First-principles data

## monoclinic Bi4MnS7 (space group C2/m, No. 12)
r2SCAN results
elastic stiffness C46: 1.3 GPa

## monoclinic Ba2Ir2Al3 (space group C2/m, No. 12)
r2SCAN results
elastic stiffness C46: 5.7 GPa

## monoclinic Mg2Ag4Au3 (space group C2/m, No. 12)
r2SCAN results
elastic stiffness C46: 5.7 GPa

## monoclinic Ba2Mg2Ga (space group C2/c, No. 15)
r2SCAN results
elastic stiffness C46: -0.4 GPa

## orthorhombic Ca3Cu4 (space group Cmcm, No. 63)
r2SCAN results
elastic stiffness C11: 84.1 GPa
elastic stiffness C12: 36.7 GPa
elastic stiffness C13: 44.2 GPa
elastic stiffness C22: 69.6 GPa
elastic stiffness C23: 37.3 GPa
elastic stiffness C33: 74.3 GPa

## WMoSe4 (space group Cmm2)
r2SCAN+rVV10 results
remark: elastically unstable
elastic stiffness C44: -7.6 GPa
elastic stiffness C55: 74.2 GPa
elastic stiffness C66: 23.3 GPa

## tetragonal VSbO4 (space group I41md, No. 109)
r2SCAN results
elastic stiffness C11: 464 GPa
elastic stiffness C12: 16.4 GPa
elastic stiffness C13: 144 GPa
elastic stiffness C33: 442 GPa
elastic stiffness C44: 108 GPa
elastic stiffness C66: 48.6 GPa

## β-UO2(SO4)
r2SCAN results
elastic stiffness C44: 24.7 GPa
elastic stiffness C55: 31.4 GPa
elastic stiffness C66: 9.6 GPa
elastic stiffness C15: -1.4 GPa
elastic stiffness C25: 1.1 GPa
elastic stiffness C35: -6.3 GPa

## rhombohedral Ni2RhSi4 (space group R-3m, No. 166)
r2SCAN results
elastic stiffness C11: 254 GPa
elastic stiffness C12: 174 GPa
elastic stiffness C13: 97.2 GPa
elastic stiffness C33: 364 GPa
elastic stiffness C44: 104 GPa
elastic stiffness C14: 18.2 GPa

## monoclinic C12H11N3 (space group P21, No. 4)
r2SCAN+rVV10 results
elastic stiffness C11: 15.1 GPa
elastic stiffness C12: 12.4 GPa
elastic stiffness C13: 10.2 GPa
elastic stiffness C22: 21.3 GPa
elastic stiffness C23: 11.4 GPa
elastic stiffness C33: 19.3 GPa

## AgCrP2Se6 (space group C2)
r2SCAN+rVV10 results
elastic stiffness C44: 7.4 GPa
elastic stiffness C55: 7.8 GPa
elastic stiffness C66: 28.6 GPa
elastic stiffness C15: 0.1 GPa
elastic stiffness C25: -0.5 GPa
elastic stiffness C35: -0.2 GPa

## monoclinic Sc7Cl10 (space group C2/m, No. 12)
r2SCAN results
elastic stiffness C44: 20.7 GPa
elastic stiffness C55: 7.0 GPa
elastic stiffness C66: 16.1 GPa
elastic stiffness C15: -3.5 GPa
elastic stiffness C25: 1.5 GPa
elastic stiffness C35: -1.3 GPa